First-principles data

## YbRu2Al10 [Cmcm]
r2SCAN meta-GGA results
DOS at E_F with SOC: 0.56 per eV per atom

## AcCuZr2N4 [Cmcm]
r2SCAN meta-GGA results
density-of-states mass of conduction electrons: 2.3 m_e
conduction-band effective DOS at 300 K: 8.5e+19 per cm³
spacing of the two lowest CBs: 0.00 eV
effective mass (holes): 0.81 m_e
valence-band density-of-states effective mass: 1.1 m_e
effective DOS N_v (T = 300 K): 2.7e+19 per cm³

## La3NiRh6Pt2 [R-3m]
r2SCAN meta-GGA results
DOS at E_F with SOC: 0.55 per eV per atom
SOC-corrected cohesive energy: 5.46 eV atom⁻¹

## Rb5LiNiSi2O8 [C2/c]
HSE06 hybrid DFT results
calculated electronic band gap: 4.52 eV

## NiIr2Se4 [Fd-3m]
r2SCAN meta-GGA results
distance between the nearest nickel and selenium atoms: 2.32 angstrom
distance between the nearest iridium and selenium atoms: 2.49 angstrom

## V5Mo4Al [P4/mmm]
r2SCAN meta-GGA results
400–700 nm absorption cross section per volume of a sphere in water in the small-particle limit: 11 μm²/μm³
700–1350 nm absorption cross section per volume of a sphere in water in the small-particle limit: 3.4 μm²/μm³

## Tb6Ni2Ga [Immm]
r2SCAN meta-GGA results
imaginary part of the interband dielectric function at 3 eV: 13
imaginary part of the interband dielectric function at 5 eV: 5.6

## FeTaO4 [C2/m]
r2SCAN+U shifted to the HSE06 gap results
zero-frequency electronic refractive index: 2.08
electronic contribution to the dielectric constant: 4.31
RI at 589 nm: 2.14
static electronic birefringence: 0.072
birefringence at 589 nm: 0.082
Abbe no.: 21

## LaYNi4Sn2 [P-6m2]
r2SCAN meta-GGA results
distance between the nearest nickel and tin atoms: 2.57 angstrom
distance between the nearest yttrium and nickel atoms: 2.77 angstrom
distance between the nearest lanthanum and nickel atoms: 2.98 angstrom

## Cs3PdF6 [P4/mnc]
r2SCAN meta-GGA results
average Bader charge of Cs: 0.92 e
average Bader charge of Pd: 1.59 e
average Bader charge of F: -0.73 e

## GeSb2Te4 [Pbam]
r2SCAN+rVV10 results
convex hull distance ΔE_hull: 83 meV/atom
atomisation energy per atom: 2.84 eV atom⁻¹
density: 5.88 g/cm³
formation energy with SOC: -0.025 eV atom⁻¹
experimental value: GeSb2Te4 (phase not stated): formation enthalpy = -92 kJ/mol; GeSb2Te4 (stable, layered, R-3m): density = 6.467 g/cm³ (calculated from lattice parameters)

## Mg4Zn3In [P4/mmm]
r2SCAN meta-GGA results
400–700 nm absorption cross section per volume of a sphere in water in the small-particle limit: 8.3 μm²/μm³
700–1350 nm absorption cross section per volume of a sphere in water in the small-particle limit: 0.90 μm²/μm³